Calculated properties

[DFT-r2SCAN] monoclinic ordered Sn0.5Ge0.5I2 (space group P2/m): shear modulus G = 6 GPa, modulus of elasticity in tension = 15 GPa
[DFT-r2SCAN] trigonal Hf12Ga4Sn5B12 (space group P31m): shear modulus G = 106 GPa, modulus of elasticity in tension = 258 GPa
[DFT-r2SCAN] monoclinic MgAu2HfO4 (space group P2/m): shear modulus G = 45 GPa, modulus of elasticity in tension = 121 GPa
[DFT-r2SCAN] tetragonal Li2GaRhTi2O8 (space group P4_32_12): shear modulus G = 60 GPa, modulus of elasticity in tension = 157 GPa
[DFT-r2SCAN] monoclinic Er2OS2 (space group P2_1/c): shear modulus G = 50 GPa, modulus of elasticity in tension = 128 GPa
[DFT-r2SCAN] orthorhombic BaThO3 (space group Pnma): shear modulus G = 52 GPa, modulus of elasticity in tension = 136 GPa
[r2SCAN+rVV10] Hf3Ti3Os8Sn2 (space group Pm-3m): shear modulus G = 135 GPa, modulus of elasticity in tension = 344 GPa
[DFT-r2SCAN] rhombohedral Y2BiSb (space group R-3m): shear modulus G = 38 GPa, modulus of elasticity in tension = 94 GPa